DFT results

crystal & space group & system & theory & average volume per atom [Å³/atom] \\
\hline
Mn3Sb8 & C2/c, No. 15 & - & DFT (r2SCAN) & 26.4 \\
YMo4N5 & Pbcm, No. 57 & spin-unpolarized & DFT (r2SCAN) & 12.1 \\
Mg3N2 & P-3m1, No. 164 & - & DFT (r2SCAN) & 11.4 \\
La2Co3CuGe4 & P-4m2, No. 115 & - & DFT (r2SCAN) & 17.6 \\